A freestanding 1.87 nm thick membrane with (110) surface orientation, made of osmium monosilicide (OsSi) (space group Pm-3m, #221) (9-layer slab at 300 K, current in the [1-10] direction) was studied in PBEsol on rescaled r²SCAN geometries (remark: not checked against measurements), where its ballistic conductance per width equals 12.0 G₀/nm, its ballistic conductance per cross-sectional area equals 0.496 ×10¹⁵ S/m², its ratio to the bulk's ballistic conductance per area equals 1.05 and its ratio to the bulk's conductivity (at the same constant relaxation time) equals 0.611.